Simulation summary

Hf2CuAg (space group Cmm2) / DFT-r2SCAN / calculated band gap: 0.00 eV
ZrSr6O8 (space group #225), under uniaxial strain of +4.5% in the [111] direction / DFT-PBEsol / V/N: 17.4 Å³/atom